Computed values

| Compound | Symmetry | Case | Method | Result | lab value |
|---|---|---|---|---|---|
| lanthanum iridium oxide La4Ir6O19 | I23, cubic | - | r2SCAN, by a search for non-collinear orders | total magnetic moment allowing for noncollinear order 2.00 μB per formula unit | - |
| TiCo5 intermetallic | Cmmm, orthorhombic | compare: mixture | DFT (LDA) | band gap calculated within the local density approximation 0.00 eV | - |
| orthorhombic Sb2Se3 | Pnma | - | diffusion Monte Carlo on cohesion (with LDA's fixed nodes) | atomisation energy per atom calculated with diffusion QMC 2.825 eV per atom | cohesive energy = 2.82 eV per atom (heats of formation) |
| mullite-type YMn2O5 | - | - | r2SCAN+U | B0 175 GPa | - |
| bcc V | - | - | DFT-r2SCAN | ΔHf 0.00 eV per atom | - |
| high-temperature clinoenstatite (MgSiO3) | - | - | derived from the RPA on the volume (on r2SCAN's orbitals) | RPA mass density 3.09 g/cm3 | MgSiO3 (high clinoenstatite (triclinic)): density = 3.075 g/cm³ (298 K) |
| AcNiGa3 intermetallic | I4mm, tetragonal | - | r2SCAN+DMFT at 600 K with a fixed double counting, paramagnetic | gap in the paramagnetic DMFT spectral function 0.0 eV; effective mass enhancement from dynamical mean-field theory 1.10; linear specific-heat coefficient γ (DMFT, per f.u.) 5.5 mJ/(mol K²); maximum root-mean-square z component of the instantaneous local moment in DMFT 0.99 Bohr magnetons; largest long-lived local moment along one axis in paramagnetic DMFT 0.00 Bohr magnetons | - |
| lithium magnesium hydride LiMgH3 | R3c, rhombohedral | - | r2SCAN+rVV10 | atomic volume 9.3 Å³/atom | - |
| TlSeS | C2 | - | r2SCAN+rVV10 | total magnetic moment per atom 0.00 μB/atom | - |
| KNaSO4 | P3m1, trigonal | - | DFT-r2SCAN | B0 40 GPa | - |
| strontium tin sulfide Sr3SnS4 | Cmmm, orthorhombic | - | DFT-HSE06 | calculated minimum vertical gap between the valence and conduction bands 2.71 eV | - |
| hcp Mn | P63/mmc | no spin | DFT-r2SCAN | ΔHf 0.54 eV per atom | Mn (β, P4332): formation enthalpy = 2 kJ/mol (298 K) |